compound & symmetry & theory & effective mass of electrons [m₀] \\
\hline
rhombohedral O$_{3}$Te & R32 & r2SCAN+rVV10, without spin-orbit coupling, over all directions & 0.36 \\